First-principles data

4H-SiC (space group P63mc), C on Si's site next to Mg on Si's site, 4H polytype, charge 0, spin 1, on the hexagonal site of Si and the quasi-cubic site of Si, about C1 symmetry, nucleus: Si with 4 C at 1.82 to 1.89 Å, 1.86 Å from the atom with the most spin by r2SCAN on HSE06 geometries (remark: the ground state is unsure) → net spin on the atom (in its Voronoi cell) 0.006 electrons
ferroelectric orthorhombic hafnia, Si substitutional on Hf paired with a Si substitutional on Hf (SiHf–SiHf), charge +1, spin 1/2, about C1 symmetry, nucleus: Si with 4 O at 1.64 to 1.67 Å, part of the defect, 2.84 Å from the atom with the most spin by r2SCAN on HSE06 geometries (remark: a lower, rearranged state exists; the electron may be partly the host's own) → net spin on the atom (in its Voronoi cell) -0.004 electrons
HZO (space group Pc), H interstitial defect paired with a W substitutional on Hf (H_i–W_Hf), polar orthorhombic phase, Hf and Zr in alternate (001) planes, charge -2, spin 1/2, about C1 symmetry, nucleus: W with 1 H at 1.71 Å, 6 O at 2.06 to 2.29 Å and 1 Zr at 2.91 Å, part of the defect and with the most spin by r2SCAN on HSE06 geometries → net spin on the atom (in its Voronoi cell) 0.765 electrons
diamond cubic Si (space group Fd-3m), Au on Si's site next to interstitial Cr, charge 0, spin 3/2, about C3v symmetry, nucleus: Si with 4 Si at 2.32 to 2.42 Å and 1 Cr at 2.51 Å, 2.51 Å from the atom with the most spin, mean of 3 alike by DD-PBE0 on HSE06 geometries (remark: may be spin-contaminated; sensitive to the k-mesh) → net spin on the atom (in its Voronoi cell) 0.081 electrons
hexagonal lanthana, N substitutional on O paired with a Ge substitutional on La (NO–GeLa), charge +3, spin 1/2, on the O site with 4 La at a mean 2.39 Å, about C1 symmetry, nucleus: La with 7 O at 2.39 to 2.75 Å, 5.37 Å from the atom with the most spin by DD-PBE0 on HSE06 geometries → net spin on the atom (in its Voronoi cell) 0.001 electrons
zinc-blende gallium phosphide, Si substitutional on Ga paired with a N substitutional on P (SiGa–NP), charge 0, spin 1/2, about Cs symmetry, nucleus: Ga with 4 P at 2.35 to 2.41 Å, 4.07 Å from the atom with the most spin, mean of 2 alike by HSE06 hybrid DFT (remark: probably depends on the cell's size) → net spin on the atom (in its Voronoi cell) 0.026 electrons, net s spin on the atom (in its PAW sphere) 0.012 electrons, net p spin on the atom (in its PAW sphere) 0.010 electrons, net d spin on the atom (in its PAW sphere) 0.002 electrons
beta-silicon nitride, Si on the N site paired with Si on the N site (SiN–SiN), charge +1, spin 1/2, on the N site with 3 Si at a mean 1.73 Å and the N site with 3 Si at a mean 1.73 Å, about C3 symmetry, nucleus: Si with 4 Si at 2.20 to 2.43 Å, part of the defect and with the most spin by HSE06 hybrid DFT (remark: this charge is never the stable one) → net spin on the atom (in its Voronoi cell) 0.325 electrons, net s spin on the atom (in its PAW sphere) 0.007 electrons, net p spin on the atom (in its PAW sphere) 0.137 electrons, net d spin on the atom (in its PAW sphere) 0.007 electrons
zircon-type hafnium silicate, P substitutional on Si paired with an Al substitutional on Si (PSi–AlSi), charge -1, spin 1/2, about C1 symmetry, nucleus: P with 4 O at 1.60 to 1.69 Å, part of the defect and with the most spin by HSE06 hybrid DFT (remark: this charge is never the stable one) → net spin on the atom (in its Voronoi cell) 0.480 electrons, net s spin on the atom (in its PAW sphere) 0.130 electrons, net p spin on the atom (in its PAW sphere) 0.164 electrons, net d spin on the atom (in its PAW sphere) 0.045 electrons